{"compound": "GaAl5P4As2", "space_group": "P3m1", "system": "neutral P vacancy (site 4 of 4), 36-atom cell", "method": "HSE06", "calculated gap between filled and empty levels [eV]": 0.000, "largest spin moment on one atom [μB]": 0.071}
{"compound": "Al6AsNSb4", "space_group": "C2, No. 5", "system": "Te_Sb (site 1 of 4), dopant: Te, 4.17%", "method": "r²SCAN+D3(BJ)-ATM", "calculated gap between filled and empty levels [eV]": 0.000}
{"compound": "MgCu2-type Al2Pu", "method": "PBEsol", "calculated gap between filled and empty levels [eV]": 0.044}
{"compound": "Hg6SSe5", "space_group": "P1", "system": "Br substituting for Se (site 5 of 5), 1 in 10", "method": "LDA", "calculated gap between filled and empty levels [eV]": 0.000}
{"compound": "Pb3SSe2", "space_group": "C2/c, No. 15", "system": "Cl_S, substitution level 1/6", "method": "HSE06", "calculated gap between filled and empty levels [eV]": 0.000}
{"compound": "Th2S3-type Ti2O3", "space_group": "Pnma", "system": "Hf substituting for Ti (site 2 of 2), 4.17% Hf", "method": "GFN1-xTB (tight binding)", "calculated gap between filled and empty levels [eV]": 0.031}
{"compound": "Mg3O7Zn4", "space_group": "C2, No. 5", "system": "N_O (site 3 of 4), substitution level 1/14", "method": "DD-r²SCANH", "calculated gap between filled and empty levels [eV]": 3.604, "net spin moment of the cell [μB]": 1, "largest spin moment on one atom [μB]": 0.696}
{"compound": "Sb2SeTe2", "space_group": "P-1, No. 2", "system": "S_Se (3-fold site), substitution level 1/6", "method": "rev-vdW-DF2", "calculated gap between filled and empty levels [eV]": 0.129}
{"compound": "AlGa6Sb7", "space_group": "P1, No. 1", "system": "Cd_Ga (site 5 of 6), substitution level 1/12", "method": "PBEsol", "calculated gap between filled and empty levels [eV]": 0.000}
{"compound": "BaCuN", "space_group": "P42/mmc, No. 131", "system": "Zn_Cu, substitution level 1/8", "method": "HSE06", "calculated gap between filled and empty levels [eV]": 0.000}
{"compound": "SrAl4O7", "space_group": "C2/c", "system": "As substituting for O (site 1 of 4), 1 in 28", "method": "CAM-B3LYP", "calculated gap between filled and empty levels [eV]": 4.837, "net spin moment of the cell [μB]": 1, "largest spin moment on one atom [μB]": 0.368}
{"compound": "stannite-type Cu2HgSnTe4", "system": "W_Cu, substitution level 1/8", "method": "PBEsol", "calculated gap between filled and empty levels [eV]": 0.000}
{"compound": "Nb4AsP3", "space_group": "Pm", "method": "TM", "calculated gap between filled and empty levels [eV]": 0.000}
{"compound": "P2S7", "space_group": "P-1, No. 2", "system": "neutral V_P (site 1 of 2), 36-atom host supercell", "method": "r²SCAN+D3(BJ)", "calculated gap between filled and empty levels [eV]": 0.757}
{"compound": "CdPbSn2Te4", "space_group": "P2/m, No. 10", "system": "neutral Te_Pb, 32-atom host supercell", "method": "HSE06", "calculated gap between filled and empty levels [eV]": 0.000}
{"compound": "4H-CSi", "system": "Fe_Si (site 2 of 2), substitution level 1/16", "method": "GW (G₀W₀@r²SCAN)", "calculated gap between filled and empty levels [eV]": 0.962}